Computed values

Task: estimate the LMBJ result for B2CS (I-42d, tetragonal).
Answer: electron effective mass m* 0.38 m_e

Task: estimate the SCAN result for ordered CdS0.25Se0.25Te0.5 (Amm2, orthorhombic).
Answer: electron effective mass m* 0.08 m_e